Computed values

compound	symmetry	case	method	result
Ba2AuZn4Ge3	P-4m2, no. 115	-	DFT-r2SCAN	C12 31.3 GPa; C44 14.5 GPa
MnCuAu2	I4/mmm, no. 139	197Au Mössbauer spectrum	DFT-r2SCAN	quadrupole splitting ΔEQ of Au 0.38 mm/s; main component Vzz of the EFG tensor at Au 3.62 ×10²¹ V/m²; electric field gradient asymmetry η at the gold nucleus 0.06
AuInSe2	C2, no. 5	197Au Mössbauer spectrum	r2SCAN+rVV10	quadrupole splitting ΔEQ of Au -4.67 mm/s; main component Vzz of the EFG tensor at Au -43.9 ×10²¹ V/m²; electric field gradient asymmetry η at the gold nucleus 0.12
ThAl	Cmcm, no. 63	-	DFT-r2SCAN	main component Vzz of the EFG tensor at Th 5.70 ×10²¹ V/m²; electric field gradient asymmetry η at the thorium nucleus 0.94; modulus of the thorium nuclear quadrupole coupling e²Qq/h 429 MHz; highest nuclear quadrupole resonance frequency of thorium 115 MHz; main component Vzz of the EFG tensor at Al 0.62 ×10²¹ V/m²; electric field gradient asymmetry η at the aluminum nucleus 0.08